Computed values

crystal, symmetry, system, method, remark, result
Zr8N3O2, C2/m, -, r²SCAN+D3(BJ)-ATM, -, energy of formation -1.85 eV per atom
AuAgCs2Cl2Br4, I4/mmm, "substitutional S impurity at the Cl site (S_{Cl}), site fraction 1/8", HSE06 hybrid DFT, doubtful: it includes the strain energy of another functional's geometry, substitution energy 2.96 eV
Fe3Pt2Pd, P2/m, -, PET-OMat-S (machine-learned potential), -, energy of formation -0.18 eV per atom
TaCs2Br3ClI2, Fmm2, -, DFT (PBEsol), "doubtful: a missing or small moment may come from starting with too little spin, or none", density of states within about 0.4 eV of the Fermi level 0.745 states/eV per atom
Fe4CoPt, P2/m, -, r2SCAN meta-GGA, -, net moment 2.35 μB per atom
Rb2Te5, C2/m, "(001) surface, 10.2 Å thick film", HSE12, -, ionization potential 3.82 eV
ZnSnO2, Pm, "neutral Sn-on-Zn antisite (Sn_{Zn}) (site 1 of 2), cell size N_atoms = 32", DSH, -, theoretical widest gap near the Fermi level 1.472 eV; theoretical gap between filled and empty levels 1.472 eV
NiAsO2, P1, "neutral O vacancy defect (Vac_{O}) (site 1 of 4), 32 atoms per supercell, pure elements as reference", DFT (PBEsol), not the ground state; doubtful, defect formation energy 2.44 eV
Sc3GeTe2, C2/c, "substitutional Sb impurity at the Ge site (Sb_{Ge}), site fraction 1/6", DFT-LDA, doubtful: it includes the strain energy of another functional's geometry, substitution energy -0.10 eV
VY2O5, C2/c, "substitutional Cr impurity at the vanadium site (Cr_{V}), site fraction 1/4", r2SCAN meta-GGA, -, net spin moment of the cell 5 μB; largest spin moment on one atom 1.589 μB
TlBeCl3, C2/m, "(110) surface, 13.6 Å thick film", HSE06 hybrid DFT, -, theoretical smallest direct gap 5.493 eV
Al3PtHf3Ge2, P-62m, "(10-10) surface, 17.6 Å thick film", r2SCAN meta-GGA, -, surface energy 1.35 J/m²